DFT results

At the r2SCAN+SOC level, a neutral Zr vacancy in Hf2ZrAl (P4/mmm, no. 123) (32-atom cell) shows a density of states within about 0.4 eV of the Fermi energy of 0.821 states/eV per atom. At the HSE06 level, Ag substituting for Cu (site 1 of 2) in Au5Cu3 (P4/mmm) (16.7% Ag) shows a density of states within about 0.4 eV of the Fermi energy of 0.234 states/eV per atom. According to rev-vdW-DF2, a neutral Sr vacancy (16-fold site) in Sr2Pd5P2 (P4/mmm, no. 123) (36-atom cell) has a density of states within about 0.4 eV of the Fermi energy of 0.443 states/eV per atom. At the HISS+SOC level, Si-site Sn (site 7 of 11) in Si11C3 (Cm, no. 8) (1 in 33) shows a density of states within about 0.4 eV of the Fermi energy of 0.074 states/eV per atom. According to WC, RhIn2 (P4/mmm, no. 123) has a density of states within about 0.4 eV of the Fermi energy of 0.497 states/eV per atom. At the r²SCAN level, a neutral C vacancy (next to 6 Hf) in Hf4MoC3N2 (R-3m, no. 166) (30-atom cell) shows a density of states within about 0.4 eV of the Fermi energy of 0.293 states/eV per atom. According to r2SCAN+D3(BJ), a neutral Cu-on-Au antisite defect in Au4Cu3In (C2/m, no. 12) (32-atom cell) has a density of states within about 0.4 eV of the Fermi energy of 0.285 states/eV per atom. At the PBEsol level, a sheet of TaW2SnS8 shows a density of states within about 0.4 eV of the Fermi energy of 0.298 states/eV per atom. At the LDA level, Nb3VMo2Si4 (Amm2, no. 38) shows a density of states within about 0.4 eV of the Fermi energy of 0.709 states/eV per atom. At the PBEsol level, a neutral C vacancy (site 1 of 3) in Hf5ZrC6 (P-3m1, no. 164) (36-atom cell) shows a density of states within about 0.4 eV of the Fermi energy of 0.162 states/eV per atom. At the LDA level, Ca-site Pt in infinite-layer CaCuO2 (1 in 8) shows a density of states within about 0.4 eV of the Fermi energy of 0.314 states/eV per atom. According to r²SCAN, Se-site As in MnFe3Se4 (P-42m, no. 111) (1 in 16) (remark: doubtful: the cells may be in different spin or electronic states, so their differences needn't come from the stated change) has a density of states within about 0.4 eV of the Fermi energy of 0.496 states/eV per atom, a spin polarization ratio near the Fermi energy of 20.81 % and a total spin magnetic moment of the cell of 0.624 μ_B. At the r²SCAN level, LaScPt2Ge2 (C2/m) shows a density of states within about 0.4 eV of the Fermi energy of 0.382 states/eV per atom. At the rSCAN level, a neutral N self-interstitial in TaNbN2 (P-3m1, no. 164) (36-atom cell) shows a density of states within about 0.4 eV of the Fermi energy of 0.322 states/eV per atom. According to r²SCAN, a neutral O vacancy (6-fold site) in Ba2EuNbO6 (I4/m) (30-atom cell) (remark: doubtful: the run may have ended in a false, metastable or unconverged electronic or spin state) has a density of states within about 0.4 eV of the Fermi energy of 0.429 states/eV per atom and a largest local magnetic moment (spin contribution) of 6.395 μ_B. At the HSE06 level, MgHfRhGa (F-43m) shows a density of states within about 0.4 eV of the Fermi energy of 0.347 states/eV per atom. According to rVV10, Ge-site As (next to 2 Ir and 2 Ni) in La2Ni3IrGe4 (Cmm2, no. 35) (1 in 12) has a density of states within about 0.4 eV of the Fermi energy of 0.674 states/eV per atom. At the mBEEF level, In5N3P2 (R3m, no. 160) shows a density of states within about 0.4 eV of the Fermi energy of 0.073 states/eV per atom. At the PBEsol level, Pt-site Au in HfCoPt2 (P4/mmm, no. 123) (25% Au) shows a density of states within about 0.4 eV of the Fermi energy of 0.558 states/eV per atom, a spin polarization ratio near the Fermi energy of -37.34 %, a total spin magnetic moment of the cell of 0.711 μ_B and a largest local magnetic moment (spin contribution) of 0.428 μ_B. At the PBEsol level, Sr2NiCuSb2 (P-6m2, no. 187) (remark: doubtful) shows a density of states within about 0.4 eV of the Fermi energy of 0.445 states/eV per atom. According to r2SCAN+rVV10, a neutral Ge self-interstitial in SnGe11 (Pmm2, no. 25) (24-atom cell) has a density of states within about 0.4 eV of the Fermi energy of 0.257 states/eV per atom. At the r²SCAN level, Nb7Ir6 (R-3m) shows a density of states within about 0.4 eV of the Fermi energy of 0.808 states/eV per atom. According to PBEsol, AgPSe (Pnma, no. 62) has a density of states within about 0.4 eV of the Fermi energy of 0.166 states/eV per atom, an isotropic shear modulus μ (Hill approximation) of 16.30 GPa, a Young's modulus (Voigt–Reuss–Hill average) of 44.72 GPa, a Voigt-Reuss-Hill Poisson ratio ν_VRH of 0.372, a longitudinal sound velocity v_l (polycrystalline) of 3.818 km/s and a speed of sound (shear waves, polycrystal) of 1.724 km/s. At the r2SCAN+rVV10 level, N-site O (site 2 of 2) in TaCrN (P31m, no. 157) (1 in 9) shows a density of states within about 0.4 eV of the Fermi energy of 0.698 states/eV per atom. At the r²SCAN level, Sb substituting for Si (site 2 of 3) in Ca2Pt3PdSi4 (C222) (1 in 12) shows a density of states within about 0.4 eV of the Fermi energy of 0.407 states/eV per atom. According to r²SCAN, Zr-site Mo in HfZrN2 (P-6m2, no. 187) (1 in 9) has a density of states within about 0.4 eV of the Fermi energy of 0.264 states/eV per atom. At the r2SCAN+D3(BJ)-ATM level, a neutral Au vacancy (next to 3 Au, 3 In and 6 Pd) in Pd4Au3In2 (C2/m, no. 12) (36-atom cell) shows a density of states within about 0.4 eV of the Fermi energy of 0.345 states/eV per atom. At the TM level, Ti-site Mo (next to 8 Al and 4 Ti) in Ti3InAl2 (P4/mmm, no. 123) (1 in 12) shows a density of states within about 0.4 eV of the Fermi energy of 0.789 states/eV per atom. At the rev-vdW-DF2 level, W-site Cd in ε-W2C (1 in 18) shows a density of states within about 0.4 eV of the Fermi energy of 0.491 states/eV per atom. At the SCAN+rVV10 level, a neutral Pd-on-Cd antisite defect in Pd5CdP (P4/mmm, no. 123) (28-atom cell) shows a density of states within about 0.4 eV of the Fermi energy of 0.479 states/eV per atom. According to r2SCAN+D3(BJ), Hf4ZrSe8Te2 (P3m1, no. 156) has a density of states within about 0.4 eV of the Fermi energy of 0.172 states/eV per atom. At the MS-PBEl level, a neutral W vacancy in Nb6WRh (Pm-3, no. 200) (32-atom cell) shows a density of states within about 0.4 eV of the Fermi energy of 1.026 states/eV per atom.